{"formula": "beta-trisilicon tetranitride", "case": "C dopant on a N site, 3-fold Si-coordinated N site, mean distance 1.73 Å, total magnetic moment 1 μB for q = 0 and 0 μB for q = -1, metastable configuration for q = -1", "xc": "HISS", "remark": "this method missed its lab check", "transition level above valence band (0/-1) [eV]": 3.07, "transition level below conduction band (0/-1) [eV]": 3.55}
{"formula": "rutile tin(IV) oxide", "case": "interstitial Mo", "xc": "DD-RSH-CAM", "remark": "a lower state may be missing; less sure for a partly filled d or f shell; an unsure finite-size correction; the host's gap may be too wide; the guest may have taken a host atom's site; this method missed its lab check", "transition level above valence band (+6/+5) [eV]": 0.90, "transition level below conduction band (+6/+5) [eV]": 3.24}
{"formula": "calcium difluoride (CaF₂)", "sg": "Fm3̄m, no. 225", "case": "F vacancy paired with a Ca vacancy, lowest-energy configuration for each charge state", "xc": "r2SCAN", "remark": "not checked against measurements", "transition level above valence band (0/-1) [eV]": 0.52, "pressure coefficient of the transition level's height above the valence band (0/-1) [meV/GPa]": 32, "pressure coefficient of the transition level's depth below the conduction band (0/-1) [meV/GPa]": 35}
{"formula": "beta-gallium sesquioxide", "case": "Mo dopant on a Ga site, lowest-energy configuration for each charge state", "xc": "DD-r2SCAN", "remark": "not checked against measurements", "transition level above valence band (+2/+1) [eV]": 2.53, "pressure coefficient of the transition level's height above the valence band (+2/+1) [meV/GPa]": 4, "pressure coefficient of the transition level's depth below the conduction band (+2/+1) [meV/GPa]": 41}
{"formula": "Ni on Hf's site in free-standing monolayer 1T-HfS2", "xc": "dielectric-dependent range-separated hybrid r2SCAN", "remark": "such values missed their lab check", "transition level above valence band (+1/0) [eV]": 0.67, "transition level below conduction band (+1/0) [eV]": 2.38, "transition level relative to the vacuum level (+1/0) [eV]": -6.82, "transition level above valence band (0/-1) [eV]": 1.06, "transition level below conduction band (0/-1) [eV]": 2.00, "transition level relative to the vacuum level (0/-1) [eV]": -6.44}
{"formula": "ferroelectric orthorhombic hafnium(IV) oxide", "case": "N dopant on an O site paired with a F dopant on an O site, lowest-energy configuration for each charge state", "xc": "r2SCAN", "remark": "its two charges lie on unlike sites or axes; not checked against measurements", "transition level above valence band (0/-2) [eV]": 4.84, "pressure coefficient of the transition level's height above the valence band (0/-2) [meV/GPa]": 18, "pressure coefficient of the transition level's depth below the conduction band (0/-2) [meV/GPa]": -7}
{"formula": "wurtzite gallium mononitride", "sg": "P6₃mc, no. 186", "case": "interstitial F paired with a B dopant on a Ga site, lowest-energy configuration for each charge state", "xc": "HSE06", "remark": "not checked against measurements", "transition level above valence band (0/-1) [eV]": 1.96, "pressure coefficient of the transition level's height above the valence band (0/-1) [meV/GPa]": 10, "pressure coefficient of the transition level's depth below the conduction band (0/-1) [meV/GPa]": 28}
{"formula": "4H-carborundum", "case": "Be dopant on a C site, lowest-energy configuration for each charge state", "measured": "SiC (6H, P63mc): defect level above the valence band = 320 meV (for Be, 280 to 420 K, acceptor, photoluminescence)", "xc": "r2SCAN", "remark": "the same atoms are lower as another defect; the spin is unsure; not checked against measurements", "transition level above valence band (0/-1) [eV]": 1.38, "pressure coefficient of the transition level's height above the valence band (0/-1) [meV/GPa]": 3, "pressure coefficient of the transition level's depth below the conduction band (0/-1) [meV/GPa]": -1}
{"formula": "substitutional defect Zn_Sn in an unsupported 1T-SnS₂ sheet one monolayer thick", "xc": "rev-vdW-DF2", "remark": "the same atoms are lower as another defect; an unsure charge correction; such values missed their lab check", "transition level above valence band (+2/0) [eV]": -0.01, "transition level below conduction band (+2/0) [eV]": 1.49, "transition level relative to the vacuum level (+2/0) [eV]": -6.95}
{"formula": "freestanding single layer of puckered GeSe missing two neighboring selenium atoms from one plane", "xc": "r2SCAN+rVV10 + SOC", "remark": "such values missed their lab check", "transition level above valence band (+2/+1) [eV]": -0.51, "transition level below conduction band (+2/+1) [eV]": 2.08, "transition level relative to the vacuum level (+2/+1) [eV]": -5.48, "transition level above valence band (-1/-2) [eV]": 1.52, "transition level below conduction band (-1/-2) [eV]": 0.05, "transition level relative to the vacuum level (-1/-2) [eV]": -3.45}
{"formula": "tungstia (WO₃)", "sg": "P2₁/c, no. 14", "case": "interstitial Cl", "xc": "r2SCAN with HSE06 band edges", "remark": "a lower state may be missing; the host's gap is unsure", "transition level above valence band (+3/+1) [eV]": 1.46, "transition level below conduction band (+3/+1) [eV]": 1.65, "transition level above valence band (+1/-1) [eV]": 2.50, "transition level below conduction band (+1/-1) [eV]": 0.61}
{"formula": "zircon-type hafnium(IV) silicate", "case": "F dopant on an O site", "xc": "DD-RSH-CAM", "remark": "this method missed its lab check", "transition level above valence band (+1/-1) [eV]": 6.69, "transition level below conduction band (+1/-1) [eV]": 2.17}